Computed values

LaSn₃ (100)/SnO₂ (100) interface
functional: r2SCAN+rVV10
remark: this method failed a lab check: work of separation
work per unit area to separate the interface into two free surfaces: 1.89 J/m^2

MgNi2SbO6 (R3)
functional: r2SCAN+rVV10
volume: 10.2 Å3/atom